First-principles data

crystal & case & method & remark & decadic logarithm of the forward rate coefficient in s⁻¹ at 200 °C & decadic logarithm of the forward rate coefficient in s⁻¹ at 300 °C & decadic logarithm of the forward rate coefficient in s⁻¹ at 400 °C & log10 of the reverse rate constant in s⁻¹ at 300 °C, per site at unit coverages & log10 of the reactive sticking coefficient at 300 °C, neglecting site blocking by the layer \\
\hline
reaction CH$_3$OH* → CH$_3$* + OH* on Rh(111) precovered with 1.3 acac per nm² & 1.57 nm² cell, acac: acetylacetonate & harmonic transition-state theory on rev-vdW-DF2 & this method missed its lab check on clean surfaces' barriers & -6.5 & -3.0 & -0.6 & -5.0 & -13.0 \\